First-principles data

formula, symmetry, system, method, result, experimental value
B2 VRu, Pm-3m, +2% biaxial strain in the (110) plane, GGA-PBEsol, D(E) averaged from about 0.2 eV below to about 0.2 eV above EF 1.686 states/eV per atom; mean Fermi velocity ⟨vF⟩ 2.890 10⁵ m/s; E_strained − E_unstrained 12.74 meV atom⁻¹; half-trace of the in-plane stress tensor (compression negative) 7.370 GPa, -
Hf₃SSe₄Te, "P3m1, #156", "[11-20] axis strained by +1%, remaining dimensions unchanged", r2SCAN+D3(BJ), D(E) averaged from about 0.2 eV below to about 0.2 eV above EF 0.141 states/eV per atom; E_strained − E_unstrained 0.961 meV atom⁻¹; uniaxial tensile stress (negative in compression) 1.178 GPa, -
LaPdSn₂Si, "I4mm, #107", -, TM, D(E) averaged from about 0.2 eV below to about 0.2 eV above EF 0.287 states/eV per atom, -
Hf₆PtAl₂, "P-62m, #189", under 4 GPa pressure, GGA-PBEsol, D(E) averaged from about 0.2 eV below to about 0.2 eV above EF 0.841 states/eV per atom, -
LaZn₂InGe, "Imm2, #44", -, GGA-PBEsol, D(E) averaged from about 0.2 eV below to about 0.2 eV above EF 0.422 states/eV per atom; unscreened plasma energy averaged over polarisation directions 3.589 eV; ρ × λ (directional average) 20.83 10⁻¹⁶ Ω m², -
Sc₃Sb₂Se, "Immm, #71", -, r2SCAN-L, D(E) averaged from about 0.2 eV below to about 0.2 eV above EF 0.400 states/eV per atom, -
TiIrPt, "P6₃/mmc, #194", -, GGA-PBEsol, D(E) averaged from about 0.2 eV below to about 0.2 eV above EF 0.599 states/eV per atom; G_VRH 101.8 GPa; Young's modulus E in the Hill approximation 270.9 GPa; C11 437.4 GPa; C12 238.9 GPa; C13 135.7 GPa, -
WCu₄, "I4/m, #87", -, HSE06, D(E) averaged from about 0.2 eV below to about 0.2 eV above EF 0.448 states/eV per atom, -
Sc₂NiAg, "P4/mmm, #123", -, HSE12s, D(E) averaged from about 0.2 eV below to about 0.2 eV above EF 0.584 states/eV per atom; mean Fermi velocity ⟨vF⟩ 5.839 10⁵ m/s; G_VRH 37.68 GPa; Young's modulus E in the Hill approximation 99.73 GPa; C11 162.6 GPa; C12 52.12 GPa, -
TiTaHfAl₅, "P4/mmm, #123", -, AM05, D(E) averaged from about 0.2 eV below to about 0.2 eV above EF 0.398 states/eV per atom, -
CeIrCoO6, P312, -, r²SCAN, D(E) averaged from about 0.2 eV below to about 0.2 eV above EF 0.575 states/eV per atom; degree of spin polarisation around EF -99.67 %; largest local spin magnetic moment μ_spin 0.723 μ_B, -
MgZnGa, P63/mmc, -, HSE06, D(E) averaged from about 0.2 eV below to about 0.2 eV above EF 0.326 states/eV per atom, -
Sc₂PdCu, "P4/mmm, #123", -, rMS-RPBEl, D(E) averaged from about 0.2 eV below to about 0.2 eV above EF 0.724 states/eV per atom; mean Fermi velocity ⟨vF⟩ 5.177 10⁵ m/s, -
Sr₂ZnGa₃Al₄, "P-4m2, #115", in the unit cell of La₂ZnGa₃Al₄, r²SCAN, D(E) averaged from about 0.2 eV below to about 0.2 eV above EF 0.226 states/eV per atom, -
Ni₂Si, "Pmmn, #59", in the unit cell of Ni₂Ge, r²SCAN, D(E) averaged from about 0.2 eV below to about 0.2 eV above EF 0.362 states/eV per atom; unscreened plasma energy averaged over polarisation directions 4.075 eV; ρ × λ (directional average) 14.44 10⁻¹⁶ Ω m², unstrained Ni2Si (Pnma): plasma energy = 2.4 eV (optical)
Mg₆RhAg, "I4/mmm, #139", -, HISS+SOC, D(E) averaged from about 0.2 eV below to about 0.2 eV above EF 0.251 states/eV per atom, -
Rh₂Sb, "Fm-3m, #225", -, r²SCAN, D(E) averaged from about 0.2 eV below to about 0.2 eV above EF 0.401 states/eV per atom; mean Fermi velocity ⟨vF⟩ 7.395 10⁵ m/s, -
Sc3Ru2Pt, Cmmm, on the lattice of Sc3Ru2Ni, GGA-PBEsol, D(E) averaged from about 0.2 eV below to about 0.2 eV above EF 0.404 states/eV per atom; unscreened plasma energy averaged over polarisation directions 5.565 eV; ρ × λ (directional average) 11.48 10⁻¹⁶ Ω m², -
Cu₃SeF₂, "Immm, #71", -, r²SCAN, D(E) averaged from about 0.2 eV below to about 0.2 eV above EF 0.260 states/eV per atom, -
Ag₂HgSiO₄, "I-42m, #121", -, r2SCAN+rVV10, D(E) averaged from about 0.2 eV below to about 0.2 eV above EF 0.200 states/eV per atom, -
HfTaW₂Si₂, "Fmm2, #42", -, AM05, D(E) averaged from about 0.2 eV below to about 0.2 eV above EF 0.726 states/eV per atom, -
YScZr, "P3m1, #156", -, rev-vdW-DF2, D(E) averaged from about 0.2 eV below to about 0.2 eV above EF 1.404 states/eV per atom; mean Fermi velocity ⟨vF⟩ 2.334 10⁵ m/s, -
PdSbAs, "Pmn2₁, #31", "(001)-plane biaxial strain: +1.6%, cell clamped out of plane", GGA-PBEsol, D(E) averaged from about 0.2 eV below to about 0.2 eV above EF 0.417 states/eV per atom; E_strained − E_unstrained 7.802 meV atom⁻¹; half-trace of the in-plane stress tensor (compression negative) 3.615 GPa, -
LaCu₃Si, "P4mm, #99", -, revTPSS, D(E) averaged from about 0.2 eV below to about 0.2 eV above EF 0.617 states/eV per atom, -